DFT results

bare, unpassivated (0001) surface of the α polymorph of Al2O3, surface O atom (bonded to 2 Al, and to Si of the adsorbate; 0.2 Å above the adsorbate-free surface's top heavy atom) beside reacted SiH4 (split into SiH3 (on Al and O) and H (on Al)), coverage 0.73 per nm² by r²SCAN ΔSCF on r²SCAN+rVV10 geometries (remark: its lab check passed, but had no case like this; other products may be lower) -> O 1s binding energy (referenced to the vacuum level of the adsorbate-free surface, calibrated to one measured line) 537.24 eV, EB(O 1s) − EB(substrate O 1s) 1.90 eV, initial-state term of ΔEB(O 1s) relative to the substrate line 1.71 eV, O 1s core-level shift from the substrate line (final-state part only) 0.19 eV
non-crystalline SiO2 carrying 4.1 OH per nm² of surface, surface O atom (bonded to Si, and to Si of the adsorbate; 0.5 Å below the adsorbate-free surface's top heavy atom) beside the adsorbed product of the step O-H* + Si(nPr)(OMe)3 → O-Si(nPr)(OMe)2* + MeOH, coverage 0.69 per nm² by PBEsol ΔSCF on r²SCAN+rVV10 geometries (remark: its lab check passed, but had no case like this; one small patch, and a learned potential made the glass; the surface is metastable, as it has a lower form; the product may have lower forms) -> O 1s binding energy (referenced to the vacuum level of the adsorbate-free surface, calibrated to one measured line) 538.27 eV, EB(O 1s) − EB(substrate O 1s) 0.11 eV
gaseous triethoxyphosphine (P(OEt)3), O atom (bonded to C and P; one of 3 alike), isolated molecule by HSE06 ΔSCF on r²SCAN+rVV10 geometries -> O 1s binding energy (referenced to the vacuum level, calibrated to one measured line) 537.71 eV, ΔBE(O 1s) vs. gas-phase H2O (reference O bonded to 2 H) -2.19 eV
clean monoclinic HfO2(-111) surface, O atom (bonded to N, and to Hf of the surface) of intact adsorbed N2O, coverage 0.76 per nm² by r²SCAN ΔSCF on r²SCAN+rVV10 geometries (remark: its lab check passed, but had no case like this; less sure, as electrons probably drifted into a level that the hole pulls down) -> O 1s binding energy (referenced to the vacuum level of the adsorbate-free surface, calibrated to one measured line) 541.15 eV, EB(O 1s) − EB(substrate O 1s) 5.67 eV, O 1s core-level shift from the substrate line (final-state part only) 1.87 eV
clean a-InGaZnO4 slab, O atom (bonded to C, and to Zn of the surface) of intact adsorbed CoCp(CO)2, coverage 0.86 per nm² by HSE06 ΔSCF on r²SCAN+rVV10 geometries (remark: its lab check passed, but had no case like this; one small patch, and a learned potential made the glass; a bond of the surface opens) -> O 1s binding energy (referenced to the vacuum level of the adsorbate-free surface, calibrated to one measured line) 537.29 eV, EB(O 1s) − EB(substrate O 1s) 1.25 eV
Ru(0001), with a quarter layer of O in hcp hollows (2×2), surface O atom (bonded to 3 Ru, and to Al of the adsorbate; 0.2 Å above the adsorbate-free surface's top heavy atom) beside reacted AlHMe2 (split into CH4Al (on O and Ru) and CH3 (on Ru)), coverage 0.99 per nm² by PBEsol ΔSCF on r²SCAN+rVV10 geometries (remark: its lab check passed, but had no case like this; other products may be lower) -> O 1s XPS peak position on a Fermi-referenced binding-energy scale calibrated with one measured line 530.91 eV
Ir(111), with a quarter layer of O in fcc hollows (2×2), O atom (bonded to C; O-C 1.20 Å) of intact adsorbed CoCp(CO)2, coverage 0.98 per nm² by RPBE ΔSCF on r²SCAN+rVV10 geometries (remark: its lab check passed, but had no case like this; partly dissociated, with a bond stretched by over 18%; at best metastable, as a reacted form is lower; a bond of the surface opens) -> O 1s XPS peak position on a Fermi-referenced binding-energy scale calibrated with one measured line 529.94 eV
bare Si(100), with buckled dimers (p(2×2)), O atom (bonded to C and Si, and to Si of the surface) of intact adsorbed SiMe3(OMe), coverage 0.85 per nm² by r²SCAN ΔSCF on r²SCAN+rVV10 geometries (remark: its lab check passed, but had no case like this; at best metastable, as a reacted form is lower) -> O 1s binding energy (referenced to the vacuum level of the adsorbate-free surface, calibrated to one measured line) 538.92 eV
p(2×1)-O/Mo(110) (0.5 ML, threefold hollow), O atom (bonded to H and O; donating an H bond to O) of intact adsorbed H2O2, coverage 0.89 per nm² by r²SCAN ΔSCF on r²SCAN+rVV10 geometries (remark: at best metastable, as a reacted form is lower) -> O 1s XPS peak position on a Fermi-referenced binding-energy scale calibrated with one measured line 532.73 eV
bare hexagonal La2O3(0001), O atom (in CH3O; bonded to C, and to 3 La of the surface; accepting an H bond from O) of reacted MeOH (split into CH3O (on La) and H (on La and O)), coverage 0.83 per nm² by HSE06 ΔSCF on r²SCAN+rVV10 geometries (remark: its lab check passed, but had no case like this; other products may be lower; a little less sure, as it converged slowly) -> O 1s binding energy (referenced to the vacuum level of the adsorbate-free surface, calibrated to one measured line) 534.99 eV
pristine TiN (100) facet, O atom (bonded to H and C, and to Ti of the surface; donating an H bond to N) of intact adsorbed iPrOH, coverage 0.86 per nm² by r²SCAN ΔSCF on r²SCAN+rVV10 geometries (remark: its lab check passed, but had no case like this; the hole is probably overscreened in this small cell) -> O 1s XPS peak position on a Fermi-referenced binding-energy scale calibrated with one measured line 534.22 eV
fluorinated bixbyite Y2O3(111) surface (3.1 bridging F/nm²), surface O atom (bonded to 3 Y; 0.5 Å below the surface's top heavy atom; one of 9 alike) by r²SCAN ΔSCF on r²SCAN+rVV10 geometries (remark: its lab check passed, but had no case like this) -> O 1s binding energy (referenced to the vacuum level, calibrated to one measured line) 533.51 eV, EB(O 1s) − EB(substrate O 1s) -0.46 eV, initial-state term of ΔEB(O 1s) relative to the substrate line -0.54 eV, O 1s core-level shift from the substrate line (final-state part only) 0.08 eV
gaseous nitric acid (HNO3), O atom (bonded to H and N), isolated molecule by HSE06 ΔSCF on r²SCAN+rVV10 geometries -> O 1s binding energy (referenced to the vacuum level, calibrated to one measured line) 541.30 eV, ΔBE(O 1s) vs. gas-phase H2O (reference O bonded to 2 H) 1.40 eV
gaseous sulfur dioxide (SO2), O atom (bonded to S; one of 2 alike), isolated molecule by r²SCAN ΔSCF on r²SCAN+rVV10 geometries -> O 1s binding energy (referenced to the vacuum level, calibrated to one measured line) 539.87 eV, ΔBE(O 1s) vs. gas-phase H2O (reference O bonded to 2 H) -0.03 eV, O 1s CLS in the initial-state approximation, relative to O bonded to 2 H in an isolated H2O molecule 1.59 eV, screening contribution to the O 1s binding energy shift with respect to O bound to 2 H atoms in gaseous H2O -1.62 eV
hydroxylated m-ZrO2(-111) at a bridging OH coverage of 4.5 nm⁻², surface O atom (bonded to H and Zr; accepting an H bond from N; 0.8 Å above the adsorbate-free surface's top heavy atom) beside intact adsorbed aniline, coverage 0.75 per nm² by PBEsol ΔSCF on r²SCAN+rVV10 geometries (remark: its lab check passed, but had no case like this; a bond of the surface opens) -> O 1s binding energy (referenced to the vacuum level of the adsorbate-free surface, calibrated to one measured line) 535.33 eV, EB(O 1s) − EB(substrate O 1s) 0.50 eV
amorphous Al2O3 on an amorphous In3GaZn2O8 substrate, mean line of the regular O atoms inside the amorphous Al2O3 in a stack by HSE06 ΔSCF (remark: one small model of the interface; includes this model's interface dipole) -> O 1s binding energy relative to the valence band maximum of amorphous In3GaZn2O8, calibrated to one measured peak 528.71 eV